[r²SCAN+SOC] MnSeO4 (space group Cmcm): magnetic anisotropy energy density = 0.076 MJ/m³, magnetic anisotropy energy (MAE) = 0.037 meV per magnetic atom
[r2SCAN] ScNiPt2 (space group P4/mmm): EFG tensor eigenvalue Vzz for Pt = 12.2 ×10²¹ V/m², Pt-site field-gradient asymmetry parameter = 0.98
[r2SCAN] Ca2La3Sn3 (space group P63/mcm): magnetic moment = 0.00 μB/atom
[r²SCAN with HSE06 band edges] AgCuAl2S4 (space group I-42m), Mn on Cu's site: (1+/0) thermodynamic transition level above the valence band edge = 2.48 eV, donor ionization energy (1+/0) = 0.10 eV
[r2SCAN] SrTiPt2Zn (space group I-4m2): EFG tensor eigenvalue Vzz for Pt = -26.6 ×10²¹ V/m², Pt-site field-gradient asymmetry parameter = 0.79
[r2SCAN] La3IrIn2 (space group Cmmm), Mössbauer hyperfine parameters of 193Ir: nuclear quadrupole splitting of Ir = 3.67 mm/s, EFG tensor eigenvalue Vzz for Ir = 22.8 ×10²¹ V/m², Ir-site field-gradient asymmetry parameter = 0.52
[r²SCAN+SOC] Gd2PoS2 (space group P-3m1): magnetic anisotropy energy density = 0.22 MJ/m³, magnetic anisotropy energy (MAE) = 0.096 meV per magnetic atom
[r²SCAN+SOC] cubic HfP2O7 (space group Pa-3), hole transport (remark: The holes are so heavy that they may hop rather than move in bands, which the calculation assumes): (PF/τ)_max (300 K) = 9.4 ×10¹⁰ W/(m K² s), (PF/τ)_max (600 K) = 8.8 ×10¹⁰ W/(m K² s), (PF/τ)_max (900 K) = 9.4 ×10¹⁰ W/(m K² s)
[r²SCAN+rVV10 and r²SCAN] ordered Mg0.5Cd0.5Te (space group Pmc21): polaron mass for holes = 1.4 m_e
[r2SCAN] CaRhTeO6 (space group P312): rms thermal displacement of Ca atoms parallel to c at 298 K = 0.075 Å, rms thermal displacement of Ca atoms normal to the c axis at 298 K = 0.085 Å, rms thermal displacement of Rh atoms parallel to c at 298 K = 0.072 Å, rms thermal displacement of Rh atoms normal to the c axis at 298 K = 0.055 Å, rms thermal displacement of Te atoms parallel to c at 298 K = 0.071 Å, rms thermal displacement of Te atoms normal to the c axis at 298 K = 0.056 Å
[r²SCAN+SOC] GdBiOSe2 (space group P4/nmm): Gd orbital moment for magnetization along the c axis = 0.018 μ_B, orbital moment per Gd atom (M ∥ a) = 0.015 μ_B
[r²SCAN+SOC] RuZn2 (space group I41/amd): magnetic anisotropy energy density = -1.11 MJ/m³, magnetic anisotropy energy (MAE) = -0.28 meV per magnetic atom
[r²SCAN+rVV10] TlAuI6 (space group P-1): EFG tensor eigenvalue Vzz for Au = 9.53 ×10²¹ V/m², Au-site field-gradient asymmetry parameter = 0.43, absolute value of eQV_zz/h at the gold nucleus = 126 MHz, highest pure quadrupole resonance frequency of gold = 65.0 MHz
[r²SCAN+rVV10 with HSE06 band edges] Ni (111) [Fm-3m]/GeSb2Te4 (0001) [R-3m] stack (remark: this method failed a lab check: a barrier's change between two metals on one substrate): n-type Schottky barrier height = -0.05 eV, p-type Schottky barrier height = 0.18 eV
[r2SCAN] Fe4Al3B2 (space group P4/mmm), neutral Al vacancy, site 4o at 0.16 0.5 0.5, Al-rich (remark: ends as Fe on Al's site beside a vacancy of Fe): formation energy = 2.06 eV
[r2SCAN] Pb3Zn3(TeO6)(PO4)2 (space group P321): rms thermal displacement of Te atoms parallel to c at 298 K = 0.068 Å, rms thermal displacement of Te atoms normal to the c axis at 298 K = 0.077 Å, rms thermal displacement of O atoms parallel to c at 298 K = 0.104 Å, rms thermal displacement of O atoms normal to the c axis at 298 K = 0.123 Å
[r²SCAN+SOC] CaAuSb (space group P63/mmc), negative charge carriers (e⁻) (remark: The undoped crystal's own electrons and holes change the coefficient by 10 μV/K or more up to 10²⁰ per cm³ at 300 K, up to 10²⁰ at 600 K and up to 10²¹ at 900 K, and the second set's often at heavier doping and lower temperature too. Those values, of which some even have their sign reversed, hang on the overlap, and on giving electrons and holes the same relaxation time. r2SCAN can close a real gap): thermopower at 600 K for a doping level of 1e+18 cm⁻³ = 4 μV K⁻¹
[r2SCAN] Mg8PtGa2 (space group C2/m): EFG tensor eigenvalue Vzz for Pt = -8.56 ×10²¹ V/m², Pt-site field-gradient asymmetry parameter = 0.12
[r2SCAN] Ag3SbS4 (space group Pmn21): polaron mass for holes = 0.74 m_e
[r2SCAN] CoNi2AuAl4 (space group R-3m): EFG tensor eigenvalue Vzz for Au = 3.42 ×10²¹ V/m², Au-site field-gradient asymmetry parameter = 0.00, absolute value of eQV_zz/h at the gold nucleus = 45.3 MHz, highest pure quadrupole resonance frequency of gold = 22.6 MHz
[r2SCAN] Sr2Mg3Au6 (space group R-3c): EFG tensor eigenvalue Vzz for Au = 12.8 ×10²¹ V/m², Au-site field-gradient asymmetry parameter = 0.46, absolute value of eQV_zz/h at the gold nucleus = 169 MHz, highest pure quadrupole resonance frequency of gold = 87.5 MHz
[HSE06] AlN, nitrogen antisite on the aluminum site: (3−/4−) thermodynamic transition level above the valence band edge = 5.27 eV, (3−/4−) thermodynamic transition level below the conduction band edge = 0.33 eV
[r²SCAN+rVV10 with HSE06 band edges] CuAlO2 (01-12) [R-3m] covered by CaMg2Bi2 (0001) [P-3m1] (remark: this method missed its lab check): conduction band discontinuity ΔEc (positive if higher in CaMg2Bi2) = -0.14 eV
[r²SCAN+SOC] Sr5As4 (space group Cmce) (remark: The undoped crystal's own electrons and holes change the coefficient by 10 μV/K or more up to 10¹⁸ per cm³ at 600 K and up to 10¹⁹ at 900 K, and the second set's often at heavier doping and lower temperature too. Those values hang on the gap, and on giving electrons and holes the same relaxation time. r2SCAN usually makes a gap too narrow. HSE06 gives these bands a gap of 1.03 eV): intrinsic electrical conductivity in the b direction divided by the relaxation time at 300 K = 1.1e-05 ×10¹⁸ per Ω m s, undoped electrical conductivity over relaxation time along the c axis at 300 K = 1.9e-05 ×10¹⁸ per Ω m s
[r²SCAN+rVV10 with HSE06 band edges] orthorhombic V2O5 (space group Pmmn), niobium-for-vanadium substitution, at the defect's most favorable μ limit (remark: further charges may be stable): formation energy at the VBM for charge state +4 = -1.46 eV, formation energy at the VBM for charge state +3 = -1.90 eV, formation energy at the VBM for charge state +2 = -1.03 eV, formation energy at the VBM for charge state 0 = 0.71 eV
[HSE06+SOC] SiC (space group P63mc), electrons: thermopower at 300 K for a doping level of 1e+18 cm⁻³ = -488 μV K⁻¹, thermopower at 300 K for a doping level of 1e+19 cm⁻³ = -292 μV K⁻¹, thermopower at 300 K for a doping level of 1e+20 cm⁻³ = -121 μV K⁻¹, thermopower at 300 K for a doping level of 1e+21 cm⁻³ = -32 μV K⁻¹
[r²SCAN+SOC] V4Mn5Si (space group P4/mmm): magnetic anisotropy energy density = -0.47 MJ/m³
[r²SCAN+rVV10] AuGa5Te8 (space group C2): EFG tensor eigenvalue Vzz for Au = 2.19 ×10²¹ V/m², Au-site field-gradient asymmetry parameter = 0.40, absolute value of eQV_zz/h at the gold nucleus = 29.0 MHz, highest pure quadrupole resonance frequency of gold = 14.9 MHz
[r2SCAN] Ni6Au2NS (space group R-3m), Mössbauer hyperfine parameters of 197Au: nuclear quadrupole splitting of Au = 0.33 mm/s, EFG tensor eigenvalue Vzz for Au = 3.11 ×10²¹ V/m², Au-site field-gradient asymmetry parameter = 0.00
[r²SCAN+rVV10] LuTa6Cl18 (space group R-3): closest Ta–Cl contact distance = 2.43 Å, closest Lu–Cl contact distance = 2.59 Å
[r²SCAN+SOC] Ca3Fe2N4 (space group Imm2): magnetic anisotropy energy density = 0.12 MJ/m³, magnetic anisotropy energy (MAE) = 0.054 meV per magnetic atom
[r2SCAN] Pt2TiSn (space group Cmcm): EFG tensor eigenvalue Vzz for Pt = 13.9 ×10²¹ V/m², Pt-site field-gradient asymmetry parameter = 0.52